formula	space group	method	V/N [Å³/atom]
ZrScTi2Ni8In4	I4/mmm	PET-OMat-S (machine-learned potential)	15